revM11 run on LiSr3TaO6 (R-3c), neutral Ta vacancy, 44-atom cell finished: calculated ε(lowest unoccupied) − ε(highest occupied) = 5.647 eV, total magnetic moment per cell = 5 Bohr magnetons, maximum site-projected spin moment = 0.652 Bohr magnetons
r2SCAN+SOC run on Nb2Si (I4/mcm), (100) surface, 9.2 Å film finished: DOS near EF (about ±0.2 eV) = 0.781 states/eV per atom
DFT (PBEsol) run on InMg3Sr8Ba4 (I4mm) finished: bulk elastic modulus = 15 GPa
DFT (r2SCAN) run on AlNiRhY2 (Imm2), (100) facet, slab thickness = 6.2 Å finished: work function = 3.35 eV
DFT-LDA run on PuRu (Pm-3m) (remark: doubtful) finished: total magnetic moment per atom = 2.12 Bohr magnetons per atom
hybrid DFT (HSE06) run on Al2Sc6CN (Fm-3m), neutral antisite Sc on the Al sublattice, 40-atom host supercell finished: DOS near EF (about ±0.4 eV) = 0.338 states/eV per atom
DFT (PBEsol) run on SnIn2SrO6, slab model of the (11-20) surface, ~11 Å thick, indexed on the ordered crystal's axes finished: a = 6.663 Å, b-axis length = 8.658 Å, mean distance to the closest neighbouring atom = 2.118 Å, thickness between the outermost atoms = 10.21 Å
PET-OMat-S (machine-learned potential) run on InRh8 (I4/mmm) finished: V/N = 14.7 Å3/atom
DFT (r2SCAN) run on Cu7Ag (Fmmm), Ag-site Zn, on 1 of 4 sublattice sites finished: DOS near EF (about ±0.4 eV) = 0.285 states/eV per atom
DFT (PBEsol) run on Ni5Pt3 (R3m), (11-20) facet, slab thickness = 4.0 Å finished: mean distance to the closest neighbouring atom = 2.403 Å, geometric slab thickness excluding atomic radii = 2.690 Å, minimum distance between any two atoms = 2.206 Å
DFT (r2SCAN) run on PbSnTe2 (R3m) finished: a = 4.453 Å, c-axis length = 24.68 Å
DFT (r2SCAN) run on NaCl-type strontium sulphide, (110) facet, slab thickness = 4.2 Å finished: CBM depth below vacuum = 1.58 eV
MS1 run on Tl3Cs2Br5 (C2/m), Br-site S (next to 2 Tl), on 1 of 15 sublattice sites finished: total magnetic moment per cell = 0.999 Bohr magnetons, maximum site-projected spin moment = 0.321 Bohr magnetons
vdW-DF2 run on SnAu6Ag2 (Imm2) finished: V/N = 21.5 Å3/atom
r2SCAN+rVV10 run on barium bismuthate (BaBiO3) (R3), Bi-site Pb (site 2 of 2), on 1 of 8 sublattice sites finished: total magnetic moment per cell = 1 Bohr magnetons, maximum site-projected spin moment = 0.102 Bohr magnetons
r2SCAN+rVV10 run on CdV2Br6, neutral Br vacancy defect (next to 1 Cd and 2 V) in a sheet, 27-atom host supercell (remark: not the ground state; doubtful) finished: ionisation energy = 5.70 eV
DFT-LDA run on InAgMg2Te4 (I-42m), In-site Ge, on 1 of 4 sublattice sites (remark: doubtful: it includes the strain energy of another functional's geometry) finished: substitution energy E_sub = 1.26 eV
r2SCAN+D3(BJ) run on VZrSe4 (P2/m), 2D slab, layer count 2 finished: total magnetic moment per atom = 0.19 Bohr magnetons per atom
DFT (r2SCAN) run on MnMg2Se3 (Cm) (remark: not the ground state) finished: maximum site-projected spin moment = 4.424 Bohr magnetons
vdW-DF3-opt2 run on Bi2CaO4 (C2/m), (001) facet, slab thickness = 6.1 Å (remark: doubtful: it includes the strain energy of another functional's geometry) finished: γ_surf = 0.34 J/m^2
HSE12s run on Pd5RuGeSi2 (Amm2), neutral Si vacancy defect, 36-atom host supercell finished: DOS near EF (about ±0.4 eV) = 0.365 states/eV per atom
DFT (r2SCAN) run on KNOF2 (Pnma), (100) facet, slab thickness = 10.3 Å finished: calculated smallest direct gap = 3.630 eV
DFT (PBEsol) run on AlRh2Ta (P4/mmm) finished: enthalpy of formation = -0.81 eV per atom
PBEsol+SOC run on ordered Sr0.5Ca0.5UO4 (P2/m), neutral U vacancy defect (site 1 of 2), 24-atom host supercell finished: calculated largest spacing between adjacent energy levels near the Fermi level = 0.903 eV, calculated ε(lowest unoccupied) − ε(highest occupied) = 0.429 eV